Formula	System	Method	Remark	Result
hydroxylated α-Al2O3(0001), with 15.3 bridging OH per nm²	C atom (in a molecule with no bond to the surface; bonded to H, O and C) of intact adsorbed benzaldehyde, coverage 0.73 per nm²	PBEsol ΔSCF on r2SCAN+rVV10 geometries	its lab check passed, but had no case like this; less sure, as electrons probably drifted into a level that the hole pulls down	EB(C 1s) (adsorbate-free surface E_vac = 0, calibrated to one experimental line) 291.58 eV
bare Pt(111) slab	C atom (in C12H9Co2O6; bonded to O and Co, and to Pt of the surface; one of 4 alike) of reacted dicobalt hexacarbonyl tert-butylacetylene (split into C12H9Co2O6 (on Pt) and H (on Pt)), at a coverage of 0.94/nm²	r2SCAN ΔSCF on r2SCAN+rVV10 geometries	its lab check passed, but had no case like this; other products may be lower	EB(C 1s) (EF = 0, calibrated to one experimental line) 285.66 eV
bare Ir(111) slab	C atom (in C2H5; bonded to 2 H and C, and to Ir of the surface; one of 2 alike) of reacted GaEt3 (split into C2H5Ga (on Ir) and 2 × C2H5 (on Ir)), at a coverage of 0.98/nm²	r2SCAN ΔSCF on r2SCAN+rVV10 geometries	its lab check passed, but had no case like this; other products may be lower	EB(C 1s) (EF = 0, calibrated to one experimental line) 282.96 eV
clean bixbyite In2O3(111) surface	C atom (bonded to N and 2 C) of intact adsorbed aniline, at a coverage of 0.56/nm²	r2SCAN ΔSCF on r2SCAN+rVV10 geometries	-	EB(C 1s) (adsorbate-free surface E_vac = 0, calibrated to one experimental line) 291.77 eV
bare Cu(100) slab	C atom (bonded to O and 2 C, and to Cu of the surface; C-O 1.44 Å, C-C 1.47 to 1.51 Å, C-surface Cu 2.00 Å) of intact adsorbed hexafluoroacetylacetone (enol), at a coverage of 0.99/nm²	PBEsol ΔSCF on r2SCAN+rVV10 geometries	its lab check passed, but had no case like this	EB(C 1s) (EF = 0, calibrated to one experimental line) 285.55 eV
NH2/H-terminated AlN(10-10) (one NH2 on each top-layer Al, one H on each top-layer N)	C atom (in C2H8AlN2; bonded to 2 H, C and Al) of the adsorbed product of the step N-AlEt2* + N2H4 → N-AlEt(NHNH2)* + C2H6 (earlier: AlEt3 monomer binds at N-H and loses Et as C2H6), at a coverage of 1.08/nm²	PBEsol ΔSCF on r2SCAN+rVV10 geometries	its lab check passed, but had no case like this; the product may have lower forms	EB(C 1s) (adsorbate-free surface E_vac = 0, calibrated to one experimental line) 287.89 eV
α-cristobalite SiO2 (101) with silanol number αOH = 4.9 nm⁻² (single silanols)	C atom (in C6H18N3O3Zr; bonded to 2 H, N and O) of the adsorbed product of the step O-Zr(NMe2)3* + O3 → O-Zr(NMe2)2(NMeCH2-OOOH)* (earlier: Zr(NMe2)4 binds at O-H and loses NMe2 as HNMe2), at a coverage of 0.61/nm²	r2SCAN ΔSCF on r2SCAN+rVV10 geometries	its lab check passed, but had no case like this; the product may have lower forms	EB(C 1s) (adsorbate-free surface E_vac = 0, calibrated to one experimental line) 292.63 eV
ZrO2(-111) (monoclinic, clean surface)	C atom (in C3H9Si; bonded to 3 H and Si; one of 3 alike) of reacted SiMe3(OMe) (split into C3H9Si (on O) and CH3O (on Zr)), at a coverage of 0.75/nm²	HSE06 ΔSCF on r2SCAN+rVV10 geometries	its lab check passed, but had no case like this; other products may be lower	EB(C 1s) (adsorbate-free surface E_vac = 0, calibrated to one experimental line) 289.62 eV